Relaxed structures from a DFT study of cleavage through a sheet of Cr on Cu sites in the (100) plane of Cu (Fm-3m); 3.92 Cr per nm² or 1 per 4 primitive cells of the plane, neutral cell, cut between atomic planes 1.79 Å apart

They can include metastable forms, forms that only their symmetry keeps from distorting, and reference structures, such as a clean host or a free molecule. Many lattices were held, and may come from another functional. Learned potentials proposed many of the starting structures, and made any amorphous part.

A slab (1 Cr and 31 Cu atoms, net moment 4.4 μB), relaxed in r2SCAN with the first 8 atoms held:
32
Lattice="5.0534 0 0 0 5.0534 0 0 0 25" pbc="T T F"
Cu 0 0 11.61
Cu 2.527 0 11.61
Cu 0 2.527 11.61
Cu 2.527 2.527 11.61
Cu 1.263 1.263 13.397
Cu 3.79 1.263 13.397
Cu 1.263 3.79 13.397
Cu 3.79 3.79 13.397
Cu 1.264 1.264 6.289
Cu 3.789 1.264 6.289
Cu 1.264 3.789 6.289
Cu 3.789 3.789 6.289
Cu 0 0 8.022
Cu 2.527 0 8.021
Cu 0 2.527 8.021
Cu 2.527 2.527 8.023
Cu 1.263 1.263 9.819
Cu 3.79 1.263 9.819
Cu 1.263 3.79 9.819
Cu 3.79 3.79 9.819
Cu 0 0 15.193
Cu 2.527 0 15.184
Cu 0 2.527 15.184
Cu 2.527 2.527 15.186
Cu 1.261 1.261 16.983
Cu 3.792 1.261 16.983
Cu 1.261 3.793 16.983
Cu 3.792 3.793 16.983
Cu 2.527 0 18.703
Cu 0 2.527 18.703
Cu 2.527 2.527 18.745
Cr 0 0 19.008

A periodic cell of the crystal with a sheet of the guest (CrCu31, net moment 4 μB), relaxed in r2SCAN with its height free:
{"group": "P4/mmm", "cell": {"a": 5.053, "c": 14.437}, "sites": [["Cr", "1b", 0, 0, 0.5], ["Cu", "1a", 0, 0, 0], ["Cu", "1c", 0.5, 0.5, 0], ["Cu", "1d", 0.5, 0.5, 0.5], ["Cu", "2e", 0, 0.5, 0.5], ["Cu", "2f", 0, 0.5, 0], ["Cu", "2g", 0, 0, 0.249], ["Cu", "2h", 0.5, 0.5, 0.2465], ["Cu", "4i", 0, 0.5, 0.2479], ["Cu", "8r", 0.2495, 0.2495, 0.1239], ["Cu", "8r", 0.2525, 0.2525, 0.372]]}
